Calculated properties

crystal; space group; system; method; remark; result; measured
BaCdMoWO8; No. 82; -; GGA-PBE; doubtful; directional harmonic mean hole mass ⟨1/m_h*⟩⁻¹ 2.166 m_0; -
Hg2ZnS3; No. 5; -; PW91; -; calculated minimum direct band gap 1.331 eV; -
lithium strontium orthosilicate (Li2SrSiO4); No. 152; at 15 GPa; GGA-PBEsol; -; volume per atom 10.0 Å³/atom; -
MnFeCo6; No. 123; +2.4% equibiaxial strain in (100); GGA-PBE; -; magnetic moment per atom 1.52 μB per atom; -
ordered Sc0.5Al0.5N; No. 166; -; BLYP; doubtful: it includes the strain energy of another functional's geometry; E_f -1.54 eV per atom; -
Hf2P; No. 189; +3% equibiaxial strain in (0001); MACE-MPA-0 (machine-learned potential); -; volume per atom 18.5 Å³/atom; -
CuZnO2; P3m1; -; r2SCAN meta-GGA; -; "N(E) within ~0.2 eV of E_F 0.633 states/eV per atom; mean Fermi speed 2.246 10⁵ m/s"; -
In3GaSe2S2; No. 160; (0001) plane strained biaxially by +3%, remaining dimensions unchanged; PBE+D3(BJ); -; calculated minimum direct band gap 0.497 eV; -
Ti4NiP; No. 124; +1.5% equibiaxial strain in (100); GGA-PBEsol; -; "unit-cell parameter c 4.959 Å; calculated density 5.363 g/cm³; average nearest-neighbor distance 2.520 Å; shortest bond length from Ni to its first coordination sphere 2.479 Å; maximum distance from Ni to its first-shell neighbors 2.574 Å"; -
In5Ga3Te8; P3m1; -; rev-vdW-DF2; -; volume per atom 33.9 Å³/atom; -
Pb2HfTiO6; No. 160; -; GGA-PBEsol; -; electron effective mass 1.18 m_0; -
InGa3Se3S; P3m1; -1.6% biaxial strain in the (0001) plane; HSE06@PBE; -; calculated band-gap energy 1.80 eV; -
CrTi2HfN4; Pmmm; -1% biaxial strain in the (001) plane; GGA-PBE; -; calculated band-gap energy 0.00 eV; -
PtNiGe2; No. 26; +1.2% equibiaxial strain in (001); GGA-PBE; -; "N(E) within ~0.2 eV of E_F 0.305 states/eV per atom; average in-plane stress (tensile positive) 2.060 GPa"; -
In3PAs2; P3m1; +1% uniaxial strain along [0001]; GFN1-xTB (tight binding); -; volume per atom 27.6 Å³/atom; -
ordered Cd0.5Zn0.5Te; No. 156; +2% equibiaxial strain in (0001); bond-order (force field); -; volume per atom 31.5 Å³/atom; -
MnFeBr4; -; 2D form; PBEsol+U; -; ionization potential 6.42 eV; -
Li2TaSbO6; R3; at 3 GPa; MACE-MPA-0 (machine-learned potential); -; volume per atom 10.6 Å³/atom; -
InGa6AlN8; No. 6; (010) plane strained biaxially by +1%, remaining dimensions unchanged; HSE06@PBE; -; calculated minimum direct band gap 2.545 eV; -
WCrGa8; No. 12; -; GGA-PBE; -; "N(E) within ~0.2 eV of E_F 0.362 states/eV per atom; spin polarization ratio near the Fermi energy -12.70 %; largest local magnetic moment (spin contribution) 1.876 μ_B"; -
ScYO3; No. 161; uniaxially strained by -1.5% along [0001]; r2SCAN meta-GGA; -; "cell length a 5.589 Å; unit-cell parameter c 14.20 Å; calculated density 4.719 g/cm³; average nearest-neighbor distance 2.104 Å; shortest bond length from O to its first coordination sphere 2.071 Å; maximum distance from O to its first-shell neighbors 2.360 Å"; unstrained ScYO3 (perovskite, Pnma): density = 4.931 g/cm³ (from unit-cell volume)
Ga6Al2P7As; No. 156; -; GGA-PBEsol; -; E_f -0.42 eV per atom; -
Mn6AgZnN2; P4/mmm; +3% uniaxial strain along [110]; LAK; -; calculated band-gap energy 0.00 eV; -
SiBr4; P21/c; -; DFT-LDA; -; electron effective mass 0.77 m_0; -
strontium oxide (SrO); No. 225; in the unit cell of BaO; GW (G0W0 from PBE); -; calculated minimum direct band gap 3.650 eV; unstrained SrO (phase not stated): smallest direct gap = 5.79 eV (2 K, at X)
GaAl6As6Sb; No. 160; -; GGA-PBE; doubtful: the gap is so narrow that the bands may be crossed or inverted; calculated band-gap energy 0.13 eV; -
zinc-blende InP; F-43m; +1% biaxial strain in the (001) plane, other dimensions held; PBEsol+D3(BJ); -; wavenumber of the lowest-lying optical phonon at the Brillouin zone centre (negative if imaginary) 302.3 cm⁻¹; -
ordered Ge0.0625Si0.9375; No. 38; -1.6% equibiaxial strain in (010); GGA-PBE; -; calculated band-gap energy 0.28 eV; -
NaBiSn2O6; No. 99; -; GGA-PBE; -; E_f -1.38 eV per atom; -
Sn3PbO4; -; sheet, +0.8% uniaxial strain in its plane, at right angles to a shortest lattice vector; GGA-PBEsol; -; "strain energy 0.518 meV per atom; uniaxial stress (tension positive) 0.571 N/m"; -
Mo2BC; I-4m2; -2% biaxial strain in the (001) plane; GGA-PBEsol; -; "cell length a 3.038 Å; unit-cell parameter c 17.16 Å; calculated density 9.006 g/cm³; average nearest-neighbor distance 2.037 Å; shortest bond length from Mo to its first coordination sphere 2.264 Å; maximum distance from Mo to its first-shell neighbors 2.495 Å"; unstrained Mo2BC (Cmcm): density = 8.74 g/cm³ (from unit cell)
Sr2TiNbO6; No. 123; (001) plane strained biaxially by +1.5%, remaining dimensions unchanged; PET-MAD-S 1.6 (machine-learned potential); -; "strain energy 7.385 meV per atom; average in-plane stress (tensile positive) 6.042 GPa"; -